At the r2SCAN+rVV10 level, LiCeTe2 (R-3m, No. 166) shows an effective mass of electrons of 1.30 m_e. According to DFT (r2SCAN), La2Th2O7 (P-4m2, No. 115) has an effective mass of electrons of 0.93 m_e. According to r2SCAN+rVV10, PoCl (C2/m, No. 12) has an effective mass of electrons of 0.25 m_e. According to r2SCAN+rVV10, Na3Ce2AcTe6 (C2/m) has an effective mass of electrons of 21.00 m_e. At the DFT (r2SCAN) level, samarium orthoantimonate (SmSbO4) (P2_1/c, No. 14) shows an effective mass of electrons of 0.55 m_e. According to DFT (r2SCAN), AgPtO2 (P2/m, No. 10) has an effective mass of electrons of 0.63 m_e. At the r2SCAN+rVV10 level, C30H28S2 (P-1, No. 2) shows an effective mass of electrons of 8.60 m_e. At the DFT (r2SCAN) level, bikitaite (LiAlSi2O6·H2O) (P1, No. 1) shows an effective mass of electrons of 0.53 m_e. At the r2SCAN+U level, LiPbCrO4 (Imma) shows an effective mass of electrons of 0.64 m_e. At the r2SCAN+U level, MnBO3 (C2/c, No. 15) shows an effective mass of electrons of 0.98 m_e. At the r2SCAN+U level, iron vanadate (FeVO4) (Pnc2, No. 30) shows an effective mass of electrons of 2.50 m_e. At the r2SCAN+rVV10 level, CaCl2·2H2O (Pbcn, No. 60) shows an effective mass of electrons of 0.47 m_e. According to r2SCAN+rVV10, K2SiS4 (C2/m) has an effective mass of electrons of 1.40 m_e. At the r2SCAN+rVV10 level, LaGaSe2 (Pmc21) shows an effective mass of electrons of 0.67 m_e. According to DFT (r2SCAN), Ca2RhSnO6 (P2_1/c, No. 14) has an effective mass of electrons of 9.50 m_e. At the r2SCAN+rVV10 level, CsRb2AlSb2 (Ibam, No. 72) shows an effective mass of electrons of 0.22 m_e. At the r2SCAN+rVV10 level, TlTiSbO4 (P21/m) shows an effective mass of electrons of 1.50 m_e. According to r2SCAN+U, Sr3Mn2ZrO9 (P-3m1, No. 164) has an effective mass of electrons of 0.69 m_e. According to DFT (r2SCAN), CsZnAcF6 (Imma, No. 74) has an effective mass of electrons of 0.49 m_e. According to DFT (r2SCAN), SrAcAl3O7 (Cmm2, No. 35) has an effective mass of electrons of 0.42 m_e. At the DFT (r2SCAN) level, Na2MgH4 (I41/acd) shows an effective mass of electrons of 0.62 m_e. At the DFT (r2SCAN) level, monoclinic cadmium orthotellurate shows an effective mass of electrons of 0.22 m_e. At the r2SCAN+U level, FrMnGaF6 (Imma) shows an effective mass of electrons of 0.47 m_e. At the r2SCAN+rVV10 level, sodium hexabromoplatinate(IV) (Na2PtBr6) (R-3, No. 148) shows an effective mass of electrons of 1.80 m_e.